Simulation summary

At the rev-vdW-DF2 level, CH3CH2I* → C2H5* + I* on Mo(110) already carrying 4.5 × 10¹⁴ N(CH3)2/cm² (lateral cell area: 1.12 nm²) (remark: this method missed its lab check on clean surfaces' barriers; the layer rearranges into a higher form than its reference, and a lower one may exist; the barrier may be too low, as DFT didn't follow the whole path) shows a reverse reaction barrier with respect to separately adsorbed products of 1.70 eV.

At the optB88-vdW//rev-vdW-DF2 level, H loss from SiHI2* to give SiI2* and H* on the Si-terminated (110) facet of Mo3Si already carrying 5.9 O adatoms per nm² (lateral cell area: 1.35 nm²) (remark: the same calculation in rev-vdW-DF2 missed its lab check on clean surfaces' barriers; the layer rearranges into a higher form than its reference, and a lower one may exist; an adsorbed state may be short-lived) shows a reverse reaction barrier with respect to separately adsorbed products of 0.48 eV.

According to RPBE//rev-vdW-DF2, NiCl2* ⟶ NiCl* + Cl* on a 8.7 nm⁻² Cl-precovered, Si-terminated NiSi2(111) surface (lateral cell area: 1.15 nm²) (remark: the surface itself rearranges; the layer rearranges into a higher form than its reference, and a lower one may exist; the saddle has no imaginary mode on a rigid slab) has a reverse reaction barrier with respect to separately adsorbed products of 0.99 eV.

According to RPBE//rev-vdW-DF2, the reaction dmap* → CH3N(CH3)CH2C(CH3)O* + H* on Ni-terminated δ-Ni2Si(100) (axes b < a < c) precovered with 15.3 Si per nm² (1.05 nm² cell, dmap: 1-dimethylamino-2-propoxide) (remark: the surface itself rearranges; a structure isn't fully relaxed) has a reverse reaction barrier with respect to separately adsorbed products of 1.66 eV.

At the RPBE//rev-vdW-DF2 level, SiH3Cl* dissociation to SiH3* + Cl* on the (10-12) face of Si-terminated TaSi2 carrying 7.9 CH3 per nm² (lateral cell area: 1.53 nm²) (remark: the surface itself rearranges; the layer has a lower arrangement that the search missed; the barrier may be far too high, as the path may not begin at the reactant's lowest pose; the saddle has no imaginary mode on a rigid slab; further bonds break past the saddle) shows a reverse reaction barrier with respect to separately adsorbed products of 1.65 eV.

At the r²SCAN+rVV10//rev-vdW-DF2 level, the dissociation of adsorbed SiH2I2 into adsorbed SiHI2 and H on Co/Si-terminated CoSi(100) with 5.1 preadsorbed I atoms per nm² (lateral cell area: 1.17 nm²) (remark: the same calculation in rev-vdW-DF2 missed its lab check on clean surfaces' barriers; the layer rearranges into a higher form than its reference, and a lower one may exist; the search may have missed a lower arrangement of the layer; the slab's lower magnetic state isn't used) shows a reverse reaction barrier with respect to separately adsorbed products of 0.21 eV.

At the r²SCAN+rVV10//rev-vdW-DF2 level, Si2H6* → SiH3SiH2* + H* over RuSi(110) in the CsCl structure type, Ru/Si-terminated, carrying 2.1 TMM/nm² (0.97 nm² cell, tmm: trimethylenemethane) (remark: the same calculation in rev-vdW-DF2 missed its lab check on clean surfaces' barriers; a bond is so stretched that an adsorbate may be little more than its pieces) shows a reverse reaction barrier with respect to separately adsorbed products of 0.70 eV.

At the RPBE//rev-vdW-DF2 level, CH3CH2OH* → CH3CH2O* + H* on Ru(0001) already carrying 2.0 × 10¹⁴ CH2CHCHCH2/cm² (lateral cell area: 1.02 nm²) shows a reverse reaction barrier with respect to separately adsorbed products of 1.17 eV.

According to rev-vdW-DF2, Al(CH3)3* → Al(CH3)2* + CH3* on CH3-precovered (6.6 nm⁻²) Al/Co-terminated CoAl(110) (lateral cell area: 0.91 nm²) (remark: this method missed its lab check on clean surfaces' barriers; the layer rearranges into a higher form than its reference, and a lower one may exist; an adsorbed state may be short-lived; only an estimate, as no saddle converged; DFT didn't follow the whole path) has a reverse reaction barrier with respect to separately adsorbed products of 1.62 eV.

At the optB88-vdW//rev-vdW-DF2 level, the reaction Ni(dmap)2* → Ni(dmap)* + dmap* on Ni/Si-terminated NiSi(111) precovered with 13.0 Si per nm² (1.54 nm² cell, dmap: 1-dimethylamino-2-propoxide) (remark: the same calculation in rev-vdW-DF2 missed its lab check on clean surfaces' barriers; the surface itself rearranges; the search may have missed a lower arrangement of the layer) shows a reverse reaction barrier with respect to separately adsorbed products of 3.51 eV.

At the RPBE//rev-vdW-DF2 level, the reaction Si3H8* → SiH3SiHSiH3* + H* on Si-terminated C54-TiSi2(111) precovered with 3.7 N(CH3)2 per nm² (1.36 nm² cell) (remark: the surface itself rearranges; the layer rearranges into a higher form than its reference, and a lower one may exist) shows a reverse reaction barrier with respect to separately adsorbed products of 0.40 eV.

According to RPBE//rev-vdW-DF2, the reaction H2* → 2 H* on Si-terminated tetragonal WSi2(112) precovered with 9.6 Cl per nm² (1.24 nm² cell) (remark: the surface itself rearranges; the layer rearranges into a lower form than its reference; the barrier may be far too high, as the path may not begin at the reactant's lowest pose; the saddle has no imaginary mode on a rigid slab; counts from the reactant's rearranged layer; the search may have missed a lower arrangement of the layer; may include a further rebuilding of the surface; DFT didn't follow the whole path) has a reverse reaction barrier with respect to separately adsorbed products of 0.88 eV.

At the rev-vdW-DF2 level, the reaction Ti(CH3)Cl* → TiCl* + CH3* on Al-terminated Al3Ti(110) precovered with 5.7 Al(CH3) per nm² (1.4 nm² cell) (remark: this method missed its lab check on clean surfaces' barriers; the layer rearranges into a lower form than its reference; the layer has a lower arrangement that the search missed; the saddle has no imaginary mode on a rigid slab; the search may have missed a lower arrangement of the layer) shows a reverse reaction barrier with respect to separately adsorbed products of 0.79 eV.

According to rev-vdW-DF2, *Al(CH3)3 → *Al(CH3)2 + *CH3 on Al3Sc(111) (Al/Sc-terminated, Sc precoverage 10.3 nm⁻²) (lateral cell area: 1.16 nm²) (remark: this method missed its lab check on clean surfaces' barriers; the barrier may be too high, as the path starts above the reactants' lowest state) has a reverse reaction barrier with respect to separately adsorbed products of 0.66 eV.

According to RPBE//rev-vdW-DF2, the dissociation of SiH3Cl* into SiH3* and Cl* on the Si-terminated NbSi2(10-12) surface precovered with 13.7 Si atoms/nm² (lateral cell area: 1.53 nm²) (remark: the surface itself rearranges; the layer has a lower arrangement that the search missed) has a reverse reaction barrier with respect to separately adsorbed products of 1.70 eV.

At the rev-vdW-DF2 level, the elementary step SiH4* → SiH3* + H* on F-covered Rh(111) with 11.9 preadsorbed F atoms per nm² (lateral cell area: 1.01 nm²) (remark: this method missed its lab check on clean surfaces' barriers; an adsorbed state may be short-lived) shows a reverse reaction barrier with respect to separately adsorbed products of 0.04 eV.

According to RPBE//rev-vdW-DF2, Al(CH3)3(a) → Al(CH3)2(a) + CH3(a) on Al-terminated RuAl(100) with 6.5 adsorbed CH3 per nm² (lateral cell area: 1.07 nm²) (remark: the layer rearranges into a higher form than its reference, and a lower one may exist; an adsorbed state may be short-lived; only an estimate, as no saddle converged) has a reverse reaction barrier with respect to separately adsorbed products of 0.66 eV.

According to RPBE//rev-vdW-DF2, Si3H8(a) → SiH3SiHSiH3(a) + H(a) on Si-terminated t-MoSi2(112) predosed to a coverage of 6.5 Br atoms/nm² (lateral cell area: 1.24 nm²) (remark: the surface itself rearranges; the layer rearranges into a higher form than its reference, and a lower one may exist; the layer has a lower arrangement that the search missed) has a reverse reaction barrier with respect to separately adsorbed products of 1.29 eV.

At the optB88-vdW//rev-vdW-DF2 level, the reaction Ta((CH3)3CN)* → Ta* + (CH3)3CN* on Al-terminated Al3Ta(110) precovered with 17.2 Al per nm² (1.4 nm² cell) (remark: the same calculation in rev-vdW-DF2 missed its lab check on clean surfaces' barriers; the surface itself rearranges; an adsorbed state may be short-lived; the barrier may be far too high, as the path may not begin at the reactant's lowest pose; a lower path, on which other bonds change too, may exist; only an estimate, as no saddle converged) shows a reverse reaction barrier with respect to separately adsorbed products of 2.21 eV.

According to RPBE//rev-vdW-DF2, the SiH2Cl2* → SiHCl2* + H* elementary reaction on Si-terminated IrSi ((011) facet, axes b < a < c) with an Cl precoverage of 8.9 per nm² (lateral cell area: 1.57 nm²) (remark: the layer rearranges into a higher form than its reference, and a lower one may exist; an adsorbed state may be short-lived) has a reverse reaction barrier with respect to separately adsorbed products of 1.25 eV.

According to RPBE//rev-vdW-DF2, SiH3CH3* → SiH2CH3* + H* on the Si-terminated CoSi2(111) surface with 1.3 iPr-amd/nm² preadsorbed (1.49 nm² cell, iPr-amd: N,N'-diisopropylacetamidinate) has a reverse reaction barrier with respect to separately adsorbed products of 1.44 eV and a transition-state energy relative to the gas-phase reactant of 1.83 eV.

According to RPBE//rev-vdW-DF2, the reaction CHNH* → CH* + NH* on Al/Ni-terminated NiAl(110) precovered with 5.3 Al(CH3) per nm² (0.94 nm² cell) (remark: an adsorbed state may be short-lived) has a reverse reaction barrier with respect to separately adsorbed products of 1.32 eV.

According to RPBE//rev-vdW-DF2, the reaction CHC* → CH* + C* on Ir(111) precovered with 5.8 N per nm² (1.03 nm² cell) has a reverse reaction barrier with respect to separately adsorbed products of 1.23 eV.

At the optB88-vdW//rev-vdW-DF2 level, the reaction SiH3CH3* → CH3* + SiH3* on Si-terminated MnP-type RhSi(011) (axes b < a < c) precovered with 8.8 Cl per nm² (1.58 nm² cell) (remark: the same calculation in rev-vdW-DF2 missed its lab check on clean surfaces' barriers; the saddle has no imaginary mode on a rigid slab) shows a reverse reaction barrier with respect to separately adsorbed products of 1.23 eV and a transition-state energy relative to the gas-phase reactant of 0.69 eV.